DFT results

Task: estimate the r2SCAN result for Hf2ZrGaN [Cmcm].
Answer: V_zz(N) 0.82 ×10²¹ V/m², EFG asymmetry parameter η at the N site 0.81, magnitude of C_Q(N) 0.405 MHz and highest pure quadrupole resonance frequency of nitrogen 0.386 MHz

Q: What does r2SCAN+rVV10 give for monoclinic AgGa5Te8 [C2, monoclinic]?
A: The V_zz(Ag) is 1.26 ×10²¹ V/m² and the EFG asymmetry parameter η at the Ag site is 0.44.